Simulation summary

Formula & Space group & Case & Functional & Result \\
\hline
TiNi₄Al₅ & P4/mmm & -2% isotropic strain within the (001) plane & SevenNet-0 (machine-learned potential) & volume 12.8 Å³ per atom \\
LaNi₂S₄ & I4₁/a & (001)-layered antiferromagnetic order & optB88-vdW & net magnetic moment μ 0.00 μB/atom \\
InSeBr & P21/m & - & PET-OMat-S+D3(BJ) (machine-learned potential) & incompressibility 25 GPa \\
PtNi₃Se₆ & R3 & - & PBEsol & volume 17.6 Å³ per atom \\
RuCo₂CuNiAl₅ & Amm2 & - & PBEsol & formation energy from the elements -0.56 eV/atom \\
Sc₂SSe₂ & R3m & - & HSE06+D3(BJ) & formation energy from the elements -2.03 eV/atom \\
Pd₂AuCuSn₄ & P3̄m1 & - & r²SCAN+SOC & N(E) within ~0.4 eV of EF 0.330 states/eV per atom \\
HgTl2PbBr4 & C2/m & -1% biaxial strain in the (100) plane & MVS & theoretical Eg^dir 2.399 eV \\